DFT results

With LAK, we obtain for La4As3N in Pm-3m (remark: doubtful: it includes the strain energy of another functional's geometry) an energy relative to the composition-weighted average of LaN and LaAs in their Fm-3m forms of 254.3 meV/atom.